Computed values

Calculations on Ba4Ni (space group #43) with r2SCAN meta-GGA yield a cell volume per atom of 52 Å3/atom.

With vdW-DF-cx, we obtain for V3Al (space group P4/mmm) an average DOS within approximately ±0.2 eV of the Fermi level of 0.900 states/eV per atom and an average vF of 2.194 10⁵ m/s.

With DFT (PBEsol), we obtain for Ca2LaScCu2Se6 (space group #6) (remark: doubtful) an electron effective mass of 0.49 m_0.

Calculations on V2CoNi2Si4 (space group #156) with SCAN+rVV10 yield a magnetic moment per atom of 0.2 μ_B/atom.

Calculations on Sr2MgTe3 (space group #164) with PET-OMAD-S (machine-learned potential) yield an elastic tensor component C44 of 28.50 GPa, a ν (Hill average) of 0.257, a longitudinal sound velocity vl (polycrystalline) of 3.733 km/s, a polycrystalline shear wave velocity of 2.136 km/s and a ΘD (elastic) of 221.9 K.

Calculations on C8H16N2O8S2 (space group P-1) (at 2 GPa) with r2SCAN+D3(BJ) yield a lowest zone-centre optic mode frequency (negative when imaginary) of 47.66 cm^-1.

Calculations on Au2AlFeO4 (space group #166) with HISS yield a cell volume per atom of 12 Å3/atom.

With r2SCAN+rVV10, we obtain for Fe6ZnGe (space group #123) a magnetic moment per atom of 1.8 μ_B/atom.

Calculations on TiZr3S6Se2 (space group #166) with LAK yield a theoretical direct gap Eg,dir of 0.325 eV.

With DFT-LDA, we obtain for CaMg5AlGa (space group #15) an average DOS within approximately ±0.4 eV of the Fermi level of 0.365 states/eV per atom.

With r2SCAN meta-GGA, we obtain for Au9InSn2 (space group #187) ((0001) plane strained biaxially by +3%) an average DOS within approximately ±0.4 eV of the Fermi level of 0.342 states/eV per atom and a mean in-plane normal stress in the tension-positive convention of 0.229 GPa.

With MACE-MPA-0 (machine-learned potential), we obtain for Fe3Tl2B2 (space group Cmmm) a cell volume per atom of 13 Å3/atom.

With HSE06 hybrid DFT, we obtain for Cu2CdSiS4 (space group #5) a theoretical energy band gap of 2.5 eV. When Cu2CdSiS4 (wurtz-stannite, Pmn21) is measured, the band gap is 2.45 eV (300 K, indirect).

Calculations on Cd2SnHg3Te6 (space group Cm) with SG4 (remark: doubtful: it includes the strain energy of another functional's geometry) yield a formation energy of -0.2 eV/atom.

Calculations on Ag7Cu (space group #69) with PET-OMat-S (machine-learned potential) yield a cell volume per atom of 17 Å3/atom.

Calculations on CS2 (space group #64) (at a pressure of 2 GPa) with G0W0+BSE yield a lowest direct exciton binding energy of 1.613 eV and a refractive index at 589 nm including excitonic effects of 2.015.

With HSE06 hybrid DFT, we obtain for α-PbO2-type GeO2 a theoretical energy band gap of 4.1 eV. In the lab, GeO2 (rutile, P42/mnm) shows a band gap of 4.68 eV.

Calculations on Li4Nb4SO7 (space group #8) ((001) plane strained biaxially by +2.25%) with HSE06 hybrid DFT yield a theoretical energy band gap of 2.0 eV.

Calculations on Y3CuO6 (space group P-1) with r2SCAN meta-GGA yield a formation energy of -3.1 eV/atom.

Calculations on FePtPd2 (space group #156) with SevenNet-l3i5 (machine-learned potential) yield a lowest zone-centre optic mode frequency (negative when imaginary) of 55.51 cm^-1.

Calculations on FeCo5Zn2 (space group #139) with DFT (PBEsol) yield a formation energy of 0.0 eV/atom.

Calculations on SmAsSe (space group #129) ((001) plane strained biaxially by -1.2%) with SevenNet-0 (machine-learned potential) yield a total energy per atom referenced to zero strain of 3.295 meV/atom and a mean in-plane normal stress in the tension-positive convention of -1.879 GPa.

Calculations on Cs2PdBi2 (space group #63) with revTPSS (remark: doubtful: it includes the strain energy of another functional's geometry) yield a formation energy of -0.4 eV/atom.

With BEEF-vdW, we obtain for Ta5Al (space group #12) an average DOS within approximately ±0.2 eV of the Fermi level of 0.809 states/eV per atom.